* gas-phase dissociation GeCl2(SMe2)⁻ (in loosely held pieces) → GeCl(SMe2)⁻ (as loosely held pieces) + Cl: ωB97M-V//ωB97X-D3(BJ) (remark: not checked against measurements) energy change on dissociation at 0 K 4.30 eV
* reaction Mo((CH3)3CN)2(N(CH3)2)(NH2)* → Mo((CH3)3CN)2(N(CH3)2)(NH)* + H* on Mo/N-terminated β-Mo2N(001): rev-vdW-DF2 (remark: this method missed its lab check; the program warned about an electronic state) activation energy (Ea) relative to the adsorbed reactant state 1.44 eV